First-principles data

Calculations on the reaction Al(N(CH3)2)2(dmap)* → Al(N(CH3)2)(dmap)* + N(CH3)2* on Al/Cu-terminated η2-CuAl(001) (axes b < c < a) (dmap: 1-dimethylamino-2-propoxide) with r2SCAN+rVV10//rev-vdW-DF2 (remark: the same calculation in rev-vdW-DF2 missed its lab check) yield an intrinsic activation energy of the surface step, from the adsorbed reactant of 1.66 eV and an apparent activation energy relative to the gas-phase reactant of -2.07 eV.
Calculations on the step in which adsorbed cyclo[C(CH2)CHCHCHCH] gives up H to the Si-terminated ZrSi2(021) surface (axes c < a < b), leaving cyclo[C(CH2)CCHCHCH]* with rev-vdW-DF2 (remark: this method missed its lab check) yield an intrinsic activation energy of the surface step, from the adsorbed reactant of 0.78 eV and an apparent activation energy relative to the gas-phase reactant of -1.54 eV.
Calculations on the reaction Hf(NH2)Br3* → Hf(NH)Br3* + H* on Hf/N-terminated HfN(100) with r2SCAN+rVV10//rev-vdW-DF2 (remark: the same calculation in rev-vdW-DF2 missed its lab check) yield an intrinsic activation energy of the surface step, from the adsorbed reactant of 1.39 eV.
Calculations on the reaction Al(N(CH3)2)2(Cp)* → Al(N(CH3)2)(Cp)* + N(CH3)2* on Al-terminated D023-ZrAl3(110) with RPBE//rev-vdW-DF2 yield an intrinsic activation energy of the surface step, from the adsorbed reactant of 0.36 eV and an apparent activation energy relative to the gas-phase reactant of -0.75 eV.